DFT results

rev-vdW-DF2//r2SCAN+rVV10 run on Si(nPr)(OMe)3 adsorbed on 4H-SiC(0001), with one OH on each top Si atom, coverage 0.56 per nm², intact (remark: not checked against measurements; an idealized termination) finished: adsorption energy (negative if bound) = -0.70 eV